- amorphous In-Ga-Zn-O (In:Ga:Zn = 1:1:2), Ga atom (bonded to 4 O; 2.80 Å from the defect) at an O vacancy (charge +2; the missing O was bonded to 1 In, 1 Ga and 2 Zn; nearest metals Zn at 2.4 Å, In at 2.4 Å, Zn at 2.6 Å, Ga at 2.8 Å and Ga at 3.6 Å): LAK on r2SCAN geometries (remark: such values missed their lab check; a learned potential made the glass; includes a lasting rearrangement of the glass) quadrupole coupling C_Q of ⁷¹Ga 28.8 MHz
- free pair of neutral germanium and strontium atoms, lowest-lying state found, central collision (b = 0), energy in the centre-of-mass frame: scalar-relativistic LDA (remark: not checked against measurements) distance of closest approach (at 1000 eV) 0.612 Å, distance of closest approach (at 3000 eV) 0.4291 Å
- Si(CH₃)₂* → SiCH₃* + CH₃* on Mo(110): RPBE//rev-vdW-DF2 activation barrier from the adsorbed reactant 0.28 eV
- iridium, substitutional S atom: DFT (PBEsol) (remark: this method missed its lab check) lowest principal value of the elastic dipole (positive if it expands the crystal) 3.5 eV, middle principal value of the elastic dipole (positive if it expands the crystal) 3.5 eV, highest principal value of the elastic dipole (positive if it expands the crystal) 5.4 eV
- amorphous oxide of In and Ga in the atomic ratio 2:1, O atom (bonded to 3 In at 2.02 to 2.14 Å), pristine, quenched model 2: LAK on r2SCAN geometries (remark: such values missed their lab check; a learned potential made the glass) quadrupole coupling C_Q of ¹⁷O 5.79 MHz
- hybrid organosilica glass (SiCOH) with CH₂ substituted for one in four bridging oxygens (simulation cell Si₃₂C₁₆O₄₈H₃₂), reaction Si-C + H2 → Si-H + H-C of one molecule with one Si-C bond, prior to cleavage of a single 1.86 Å Si–C bond chosen for a low-lying transition state, molecule next to it, target Si bearing 1 O and 3 C, departing C bearing 2 H and 2 Si at 99°, 107° and 132° to that bond: r2SCAN+rVV10 (remark: the glass is a bond-switching model) Bader charge of the attacked Si 2.91 e, Bader charge of the leaving C -1.45 e, Bader charge of the molecule's attacking H 0.00 e, Bader charge of the transferred H 0.00 e
- SOCl₂ on the bare RuAl(110) surface, adsorbed as the whole molecule, 1.00 per square nanometre: rev-vdW-DF2 (remark: partly dissociated, with a bond stretched by over 18%; at best metastable, as a reacted form is lower in r2SCAN+rVV10) shortest bond from adsorbate Cl to surface Ru 2.38 Å
- Mo5Si3 (I4/mcm), (101) surface, outer planes as cut: Mo/Mo/Si/Mo at depths of 0.0/0.7/1.1/1.3 Å, axes: 9.7 × 9.7 × 4.9 Å: r2SCAN+rVV10//rev-vdW-DF2 (remark: not checked against measurements) work function 4.28 eV